Computed values

Formula	Symmetry	Method	Result
RaSiN₂	#64	DFT (r2SCAN)	splitting of the top two valence bands 0.00 eV
RhMgNa₂O₄	#10	DFT (r2SCAN)	DOS at the Fermi level 0.41 per eV per atom